Simulation summary

crystal & symmetry & method & remark & magnetic moment per atom [μB per atom] & measured \\
\hline
SrMn$_{2}$As$_{2}$ & P$\bar{3}$m1, no. 164 & revTPSS & in its own antiferromagnetic order & 0.00 & - \\
K$_{2}$Mn(SO$_{4}$)$_{2}$·2H$_{2}$O & P$\bar{1}$, no. 2 & GGA-PBE & in its own antiferromagnetic order & 0.00 & - \\
Ni$_{2}$ZrAl & Fm$\bar{3}$m, no. 225 & r2SCAN0 & - & 0.32 & - \\
V$_{5}$Ge$_{3}$ & I4/mcm, no. 140 & r²SCAN & in its own antiferromagnetic order & 0.00 & - \\
CsCl-type FeAl & - & r2SCAN+rVV10 & in its own antiferromagnetic order & 0.00 & - \\
GdRu$_{2}$ & P6$_{3}$/mmc, no. 194 & HSE06+D3 & - & 2.07 & saturation moment per atom 2.12 μB (C14) \\
tetragonal FeTe & P4/nmm & r2SCAN0 & in its own antiferromagnetic order & 0.00 & - \\
pyrite FeS2 & Pa-3 & PBE0 & - & 0.00 & - \\
CsMnBr$_{3}$ & P6$_{3}$/mmc, no. 194 & revTPSS & in its own antiferromagnetic order & 0.00 & - \\
CeB$_{6}$ & Pm$\bar{3}$m, no. 221 & revTPSS & in its own antiferromagnetic order & 0.00 & - \\
andradite garnet Ca$_{3}$Fe$_{2}$Si$_{3}$O$_{12}$ & - & PBE+U & in its own antiferromagnetic order & 0.00 & - \\
hcp Gd & P6$_{3}$/mmc, no. 194 & revPBE & - & 7.71 & saturation moment per atom 7.5 μB (printed per Gd atom) \\